Q: What does r2SCAN+rVV10 with HSE06 band edges give for a film of tetragonal CaHCl (001) on monoclinic BiVO4 (11-1)?
A: The VBM of CaHCl relative to BiVO4 is -0.659 eV and the CBM of CaHCl relative to BiVO4 is 1.12 eV.

Q: What does r2SCAN+rVV10 with HSE06 band edges give for a film of orthorhombic BaNb2O6 (010) on cubic LaAlO3 (110)?
A: The VBM of BaNb2O6 relative to LaAlO3 is -0.775 eV and the CBM of BaNb2O6 relative to LaAlO3 is -1.30 eV.

Task: estimate the r2SCAN+rVV10 with HSE06 band edges result for a film of orthorhombic LaScO3 (100) on tetragonal SnO2 (100).
Answer: VBM of LaScO3 relative to SnO2 0.696 eV and CBM of LaScO3 relative to SnO2 3.68 eV

Task: estimate the r2SCAN+rVV10 with HSE06 band edges result for a film of orthorhombic Sb2S3 (100) on cubic AlP (110).
Answer: VBM of Sb2S3 relative to AlP -0.202 eV and CBM of Sb2S3 relative to AlP -0.683 eV